Simulation summary

Compound	Theory	Result
MoTeS/WSSe vdW heterojunction	HSE06 with r2SCAN's spin-orbit shift	calculated energy gap of WSSe 1.90 eV; calculated energy gap of MoTeS 1.49 eV
GeH/arsenene vdW heterojunction	HSE06 with r2SCAN's spin-orbit shift	calculated energy gap of arsenene 2.12 eV; calculated energy gap of GeH 1.95 eV
CaI2 on CdI2	HSE06 with r2SCAN's spin-orbit shift	calculated energy gap of CdI2 3.12 eV; calculated energy gap of CaI2 4.65 eV
BN/MoSe2 vdW heterojunction	HSE06 with r2SCAN's spin-orbit shift	calculated energy gap of MoSe2 1.79 eV; calculated energy gap of BN 5.65 eV